r2SCAN+rVV10 predicts that monoclinic ordered LaI0.5Cl2.5 (Pm) has an average La Bader charge of 2.09 e, an average I Bader charge of -0.57 e and an average Cl Bader charge of -0.72 e.